Calculated properties

## CH₂NH₂(ads) → CH₂NH(ads) + H(ads) on the Mo(110) surface
optB88-vdW//rev-vdW-DF2 results
remark: not checked against measurements
reaction energy (each species adsorbed separately): -0.83 eV

## hydroxylated α-Al2O3(0001), with 15.3 bridging OH per nm², C atom (in C2H6Al; bonded to 3 H and Al; C-Al 1.99 Å) of the adsorbed product of the step O-SiMe3* + Al2Me6 → O-Al2Me5* + SiMe4 (earlier: SiMe3(NMe2) binds at O-H and loses NMe2 as HNMe2), coverage 0.73 per nm²
HSE06 ΔSCF on r2SCAN+rVV10 geometries results
remark: not checked against measurements; the product may have lower forms
core-level C 1s binding-energy shift (relative to C bonded to 3 H and Al in gaseous Al2Me6): -1.56 eV

## near-interfacial V_O defect with one F atom added, a-Al₂O₃ on a-InGaZn₄O₇, within non-crystalline Al₂O₃, 0.7 Å from interface no. 1
HSE06 results
remark: one site in one model; includes a wider rearrangement of the stack; not checked against measurements
binding energy (positive if bound) relative to a free F atom (charge +1 before and after): 6.73 eV

## HCHO adsorbed on Si/Ti-terminated C54-TiSi2(131) (axes a < b < c)
detailed balance with unit sticking on rev-vdW-DF2 results
remark: this method missed its lab check on binding energies
log10 of the desorption rate constant in s⁻¹ (200 °C): -6.4
log10 of the desorption rate constant in s⁻¹ (300 °C): -2.3
log10 of the desorption rate constant in s⁻¹ (400 °C): 0.5

## the gas-phase dissociation YS → Y + S
PBE0-D3(BJ)//ωB97X-D3(BJ) results
remark: not checked against measurements; an atom's spin-orbit lowering may be too small
bond dissociation energy at 0 K: 5.48 eV

## N adatom on Al-terminated RuAl(100)
RPBE//rev-vdW-DF2 results
remark: the same calculation in rev-vdW-DF2 missed its lab check
formation energy (against NH3(g) and H2(g)): 0.54 eV

## transfer of the cyclic ligand from Ti(cyclo[CCHCHCHCH])* to the Al-terminated Al₃Ti(110) surface, leaving a bare Ti adatom
harmonic transition-state theory on RPBE//rev-vdW-DF2 results
log10 of the forward rate constant in s⁻¹ (200 °C): -7.1
log10 of the forward rate constant in s⁻¹ (300 °C): -3.5
log10 of the forward rate constant in s⁻¹ (400 °C): -1.0
log10 of the backward rate constant in s⁻¹ (300 °C, per site at unit coverages): 12.0

## I2 adsorbed on Ni/Si-terminated NiSi(111)
detailed balance with unit sticking on optB88-vdW//rev-vdW-DF2 results
remark: the same calculation in rev-vdW-DF2 missed its lab check on binding energies; some starts fell apart, so it may be short-lived
log10 of the desorption rate constant in s⁻¹ (200 °C): 5.2
log10 of the desorption rate constant in s⁻¹ (300 °C): 6.9
log10 of the desorption rate constant in s⁻¹ (400 °C): 8.0

## an isolated pair of neutral Si and Zn atoms, lowest electronic state found, relative to the separate atoms
scalar-relativistic Hartree-Fock results
remark: not checked against measurements
interaction energy (1.1 Å apart): 41.32 eV
interaction energy (1.2 Å apart): 28.16 eV
interaction energy (1.3 Å apart): 19.44 eV
interaction energy (1.4 Å apart): 13.46 eV
interaction energy (1.5 Å apart): 9.247 eV
interaction energy (1.6 Å apart): 6.246 eV

## silicon (100) surface in the 2×1 reconstruction with one hydrogen atom bonded to each dimer atom, B atom (in B2H5; bonded to 4 H and B) of the adsorbed product of the step Si-H* + B2H6 → Si-B2H5* + H2, areal coverage of 0.85 per square nanometer
PBEsol ΔSCF on r2SCAN+rVV10 geometries results
remark: its lab check passed, but had no case like this; the product may have lower forms; less sure, as electrons probably drifted into a level that the hole pulls down
core-level B 1s binding energy (from the vacuum level of the adsorbate-free surface, calibrated to one measured line): 194.81 eV

## a-HfO₂ (6.7 OH/nm²), reaction Ru(dmbd)(CO)3 → Ru(dmbd)(CO)2* + CO (Ru(dmbd)(CO)3 = tricarbonyl(2,3-dimethylbutadiene)ruthenium), surface cell area 1.19 nm², p = 10 Pa
transition-state theory on ωB97M-V//r2SCAN+rVV10 results
remark: r2SCAN+rVV10 missed its lab check on sticking probabilities; one patch of a glass that a learned potential made; other bonds change too; the saddle may be that of another motion
Arrhenius activation energy of the reaction from the adsorbed state (250 °C): 2.05 eV
log10 of the rate constant of the reaction from the adsorbed state in s⁻¹ (250 °C): -6.6
log10 of the reverse rate constant in s⁻¹ (250 °C): 3.1
log10 of the reaction probability per collision (250 °C): -14.6

## amorphous In-Ga oxide (In:Ga = 3:1), O atom (bonded to 4 In at 2.10 to 2.24 Å), defect-free, quenched sample 4
r2SCAN results
remark: such values missed their lab check; a learned potential made the glass
quadrupole coupling C_Q of ¹⁷O: -1.97 MHz
field-gradient asymmetry η: 0.64

## gas-phase reaction Zn(C2H5)Br → ZnHBr + C2H4
RPBE//PBE0-D3(BJ) results
remark: not checked against measurements
reaction enthalpy at 298 K: 90.8 kJ/mol

## neutral O atom interacting with a neutral Ru atom in vacuum, lowest state found, referenced to the free atoms
scalar-relativistic MP2 results
remark: not checked against measurements
interaction energy (0.7 Å apart): 206.7 eV
interaction energy (0.8 Å apart): 111.5 eV
interaction energy (0.9 Å apart): 60.31 eV
interaction energy (1 Å apart): 31.76 eV
interaction energy (1.1 Å apart): 15.21 eV
interaction energy (1.2 Å apart): 5.402 eV

## InP(001) 2×2 surface under H coverage, reaction GaCH3(g) → GaCH3* (adsorption of a growth species), a single H on every dimer, surface cell of 1.39 nm²
RPBE//r2SCAN+rVV10 results
remark: not checked against measurements
adsorption energy (negative if bound): -0.16 eV

## O segregant at the Σ11 (113)[1-10] STGB in fcc Rh, areal solute density 1/0.84 nm⁻²
PBEsol results
remark: the same calculation in r2SCAN missed its lab check
segregation energy from an interstitial site in bulk Rh (negative if bound) (most stable site): -0.71 eV

## amorphous SiO2 with 4.1 OH per nm², band of the antisymmetric Si-O stretch of O bonded to two Si (the higher in wavenumber of 2 such; one mode per cell) at the reacting site after the step O-H* + O-SiH3* → (O)2SiH2* + H2 (earlier: SiH3(NiPr2) binds at O-H and loses NiPr2 as HNiPr2), 1.5 nm² cell
rev-vdW-DF2 results
remark: one small patch, and a learned potential made the glass; the product may have lower forms
mean length of the stretching bonds: 1.642 Å

## a-Ta₂O₅ (4.7 OH/nm²), reaction [C4H9S]* + HfCl4 → Cl* + [C4H9S]HfCl3* at a full inhibitor layer of butanethiol (bound by BuSH + OH* → C4H9S* + H2O; 3.1 per nm²), less one molecule per cell,, surface cell area 1.27 nm², p = 10 Pa
transition-state theory on r2SCAN+rVV10 results
remark: not checked against measurements; an unconfirmed saddle; one patch of a glass that a learned potential made; the product can fall back, so it assumes a further step that takes 1 s; the slab has a lower form; with estimated vibrations
log10 of the net rate per site in s⁻¹, ignoring competing reactions (150 °C): -0.4
log10 of the net rate per site in s⁻¹, ignoring competing reactions (250 °C): -0.3
log10 of the net rate per site in s⁻¹, ignoring competing reactions (350 °C): -0.3

## indium-doped wurtzite AlN, 16.7% of cation sites, column-ordered along the c direction, σ = 0, Al₄₀In₈N₄₈ supercell
HSE06 results
remark: this method missed its lab check
calculated band gap (counting any defect levels): 4.3 eV

## splitting of adsorbed NH₂N into adsorbed NHN and one hydrogen adatom on the nitrogen-terminated (10-11) plane of epsilon-phase TaN
r2SCAN+rVV10//rev-vdW-DF2 results
remark: not checked against measurements
reaction energy (each species adsorbed separately): -1.33 eV

## MoP in P-6m2, free-standing 1.11 nm thick (0001) film, 7 atomic layers, both faces Mo-terminated, with 5.5 H atoms/nm² adsorbed in an ordered layer on the top face, 300 K, current along [11-20]
PBEsol + non-self-consistent spin-orbit coupling on rescaled r2SCAN geometries results
remark: not checked against measurements
ballistic conductance per width: 8.49 G₀/nm
ballistic conductance per cross-sectional area: 0.595 ×10¹⁵ S/m²
ratio to the bulk's ballistic conductance per area: 0.949
ratio to the bulk's conductivity (at the same constant relaxation time): 0.413
ratio to the clean film's ballistic conductance (along the same crystal direction): 0.884

## bare W(110) surface, reaction H2 → H* + H*, lateral cell area: 1.13 nm²
r2SCAN+rVV10 results
H-H distance at the transition state (a bond that the reaction breaks): 1.04 Å
lower bound on the transition state's imaginary frequency: 624 cm-1
zero-point correction to the transition-state energy (relative to the separated reactants): 0.02 eV

## GaN, F–vacancy pair moving on the N sublattice, path: the lowest for long-range travel within one plane, charge +3
PBEsol results
remark: the pair may not be bound; not checked against measurements
migration barrier: 3.13 eV

## initially bare β-Si3N4(10-10), after replacing 0.8 N per nm² by 3 Cl each, reaction N(surface) + 3 HCl(g) → 3 Cl(surface) + NH3(g), 1.32 nm² cell
HSE06//r2SCAN+rVV10 results
remark: not checked against measurements; a rebuilt layer, which a real surface needn't reach
mean reaction energy (from zero up to this coverage): -7.16 eV